Sn4Ge4SeSTe6 in P-1 / DFT (PBEsol) / ΔHf -0.20 eV atom⁻¹
Mn3Co2PtIr2 in Fmm2 / HSE06 hybrid DFT (remark: not the ground state; doubtful: it includes the strain energy of another functional's geometry) / ΔHf -0.12 eV atom⁻¹
PbZn4SSe4 in I-4m2 / GAM / ΔHf -0.48 eV atom⁻¹
Mg3LuTe4 in Cmmm / DFT (PBEsol) / ΔHf -0.88 eV atom⁻¹
Ba3GaAlSn2 in Imm2 / BEEF-vdW / ΔHf -0.58 eV atom⁻¹
potassium lithium molybdate in I-4 / DFT (PBEsol) / ΔHf -2.14 eV atom⁻¹
Y2SSe2 in R3m / rev-vdW-DF2 / ΔHf -1.98 eV atom⁻¹
IrSnSe4 in P2/m / HSE06+D3(BJ) / ΔHf -0.45 eV atom⁻¹